According to DFT (PBEsol), a film with its surfaces parallel to the (10-10) planes of Sc3As2S (around 10 Å thick, {211} surface in the parent cubic setting) has a work function of 3.79 eV. According to DFT (r2SCAN), the (100) surface of Pd5Ag4 in I4/mmm (12.6 Å film) has a work function of 4.53 eV. According to hybrid DFT (HSE06), a (100) film of BaCoSi2 (about 10 Å thick (on the ordered crystal's own axes), with La for the outermost Ba) has a work function of 3.75 eV. At the DFT (r2SCAN) level, the (101) surface of ordered Hf2Sn0.5Ge0.5 in No. 124 (4.2 Å thin film) shows a work function of 3.84 eV. At the DFT (r2SCAN) level, the (110) surface of Fe5PtPd3Ni in No. 99 (7.5 Å thin film) shows a work function of 4.56 eV. At the r²SCAN+SOC level, the (110) surface of Ca5Au4Ge in P4/mmm (7.5 Å film) shows a work function of 2.98 eV. At the r²SCAN+SOC level, the (10-10) surface of MgRh3In2 in No. 164 (7.7 Å thin film) shows a work function of 4.36 eV. According to HISS, the (110) surface of Zr2AgIn in No. 123 (8.8 Å thin film) has a work function of 3.90 eV.